Computed values

1. Cu$_3$Pt (No. 221), Na incorporated on the Pt sublattice (Na$_{\mathrm{Pt}}$), 25% Na: PBEsol DOS within ~0.4 eV of E$_F$ 0.353 states/eV per atom
2. Sc$_5$NO$_5$ (No. 12), neutral O-site vacancy (V$_{\mathrm{O}}$) (site 3 of 3), 33-atom cell: vdW-DF DOS within ~0.4 eV of E$_F$ 0.273 states/eV per atom
3. CrSb$_3$S$_8$ (No. 166): HSE06 DOS within ~0.4 eV of E$_F$ 0.246 states/eV per atom, spin polarisation near the Fermi level -18.24 %, maximum atom-resolved spin moment 2.784 μ_B
4. Zn$_4$LaMg$_8$ (No. 12), Li incorporated on the Mg sublattice (Li$_{\mathrm{Mg}}$) (12-fold site), 1 in 16: r²SCAN (remark: doubtful) DOS within ~0.4 eV of E$_F$ 0.337 states/eV per atom
5. NiZr$_2$Ge$_2$ (No. 12): r²SCAN DOS within ~0.4 eV of E$_F$ 0.486 states/eV per atom
6. Sc4SSe5 (C2/m), neutral Sc vacancy (next to 1 S and 5 Se), 30-atom cell: r²SCAN DOS within ~0.4 eV of E$_F$ 0.159 states/eV per atom
7. Al$_2$ScSi (No. 123): HISS DOS within ~0.4 eV of E$_F$ 0.307 states/eV per atom
8. TaNb14Rh (P4/mmm), neutral Nb vacancy (site 5 of 5), 32-atom cell: HISS DOS within ~0.4 eV of E$_F$ 0.876 states/eV per atom